## Ga5As3Sb2 (space group Cm), neutral Ga vacancy (site 5 of 5), 30-atom cell, from the pure elements
PBEsol results
remark: doubtful
ΔE_f: 1.59 eV

## YAl3O6 (space group R3, rhombohedral), V_Al× (site 1 of 3), 40-atom simulation cell, with respect to the elemental phases
SevenNet-0 (machine-learned potential) results
ΔE_f: 10.06 eV

## BiSb3Se3Te3, V_Se× (next to 1 Bi and 5 Sb) in a sheet, 20-atom simulation cell, with respect to the elemental phases
PBEsol+D3(BJ) results
ΔE_f: 2.15 eV

## ordered AgAl0.5Ga0.5Te2 (space group I-4, tetragonal), V_Ag× (site 2 of 2), 32-atom simulation cell, with respect to the elemental phases
r2SCAN+D3(BJ) results
remark: doubtful: it includes the strain energy of another functional's geometry
ΔE_f: 0.90 eV

## Mg2Pb3SnS6 (space group P3m1), neutral S interstitial, 36-atom cell, from the pure elements
PBEsol results
ΔE_f: 1.12 eV

## Ge7Si3 (space group Cm), neutral Ge vacancy (site 6 of 7), 30-atom cell, Si-rich
PBEsol results
remark: doubtful
ΔE_f: 2.22 eV

## ordered CuI0.25Br0.75 (space group P-43m, cubic), V_Br×, 32-atom simulation cell, with respect to the elemental phases
PET-OMAD-S (machine-learned potential) results
ΔE_f: 1.86 eV

## ordered Mg0.5Zn0.5Se (space group R-3m, rhombohedral), V_Mg×, 28-atom simulation cell, with respect to the elemental phases
PBEsol results
ΔE_f: 3.48 eV

## Ge6Si (space group C2/m, monoclinic), V_Ge× (site 5 of 6), 42-atom supercell, Si-rich conditions
PBEsol results
remark: doubtful: it includes the strain energy of another functional's geometry
ΔE_f: 2.63 eV

## kesterite-type Cu2ZnSnS4, Sn_S×, 32-atom simulation cell, with respect to the elemental phases
PBEsol results
remark: doubtful: it includes the strain energy of another functional's geometry
ΔE_f: 2.01 eV

## In4GaAlP6 (space group P1, triclinic), Ga_In× (site 2 of 4), 36-atom simulation cell, with respect to the elemental phases
PBEsol results
ΔE_f: -0.33 eV

## HfWN2 (space group P3, trigonal), V_W× (6-fold site), 36-atom simulation cell, with respect to the elemental phases
PET-MAD-S 1.6 (machine-learned potential) results
ΔE_f: 1.60 eV

## Zn6SSe4Te (space group P3m1, trigonal), F_i×, 36-atom simulation cell, with respect to the elemental phases
PBEsol results
ΔE_f: -1.84 eV

## TaMoSe4 (space group P-6m2, hexagonal), V_Mo×, 24-atom simulation cell, with respect to the elemental phases
rev-vdW-DF2 results
ΔE_f: 5.05 eV

## ordered Hf0.5Zr0.5O2 (space group P21/c, monoclinic), V_O× (next to 2 Hf and 1 Zr), 36-atom simulation cell, with respect to the elemental phases
PBEsol results
remark: doubtful: it includes the strain energy of another functional's geometry
ΔE_f: 7.10 eV

## HfZrSe4 (space group I-4m2), neutral Zr vacancy, 30-atom cell, from the pure elements
PBE results
remark: doubtful
ΔE_f: 5.75 eV

## NaAg2 (space group Fd-3m, cubic), V_Na×, 24-atom supercell, Ag-rich conditions
PBEsol results
remark: doubtful: it includes the strain energy of another functional's geometry
ΔE_f: 1.54 eV

## W2RuIrO8 (space group Cmm2, orthorhombic), V_O× (site 1 of 4), 24-atom simulation cell, with respect to the elemental phases
PBE results
remark: doubtful: it includes the strain energy of another functional's geometry
ΔE_f: 3.28 eV

## RhCuAl4 (space group I422), neutral Cu vacancy, 24-atom cell, from the pure elements
TPSS results
remark: doubtful: it includes the strain energy of another functional's geometry
ΔE_f: 1.28 eV

## Hf4CN2 (space group I-4m2, tetragonal), V_Hf× (5-fold site), 35-atom simulation cell, with respect to the elemental phases
r2SCAN+rVV10 results
remark: doubtful: it includes the strain energy of another functional's geometry
ΔE_f: 4.59 eV

## Ga3Al5P4Sb4 (space group R3m), neutral Al vacancy (site 3 of 5), 48-atom cell, from the pure elements
PBE+D3(BJ) results
remark: doubtful: it includes the strain energy of another functional's geometry
ΔE_f: 2.84 eV

## KNbO3 (space group Pm, monoclinic), V_Nb×, 30-atom simulation cell, with respect to the elemental phases
PBE results
ΔE_f: 13.15 eV

## GaP, V_Ga×, 32-atom supercell, P-rich conditions
PET-OMat-S (machine-learned potential) results
ΔE_f: 3.44 eV

## Zn3S2Se (space group Cm, monoclinic), Zn_i×, biaxially strained by +1.2% in the (11-20) plane ({110} in cubic notation), cell of 24 atoms, elemental reference states
LDA results
remark: doubtful: it includes the strain energy of another functional's geometry
ΔE_f: 2.41 eV